compound; case; functional; remark; result
reaction Ru(cymene)(tmm)* → Ru(cyclo[C(C(CH3)2)CHCHC(CH3)CHCH])(tmm)* + H* on Ru(0001) precovered with 5.0 H per nm²; 1.59 nm² cell, cymene: p-cymene, tmm: trimethylenemethane; rev-vdW-DF2; "this method missed its lab check on clean surfaces' barriers; the search may have missed a lower arrangement of the layer"; "activation barrier relative to the adsorbed reactant 0.18 eV; difference in gas-referenced transition-state energy between the covered and clean surfaces (covered − clean) 0.14 eV"
the reaction CH3C(CH3)OH* → CH3C(CH2)OH* + H* on Mo(110); -; RPBE//rev-vdW-DF2; -; activation barrier relative to the adsorbed reactant 0.39 eV
detachment of the CH2CH2CHCHCH2CHCHCH ring from Rh(cyclo[CH2CH2CHCHCH2CHCHCH])* on Rh(111), with both the ring and Rh remaining adsorbed; -; rev-vdW-DF2; "this method missed its lab check; a much lower path may exist; DFT didn't follow the whole path"; activation barrier relative to the adsorbed reactant 1.14 eV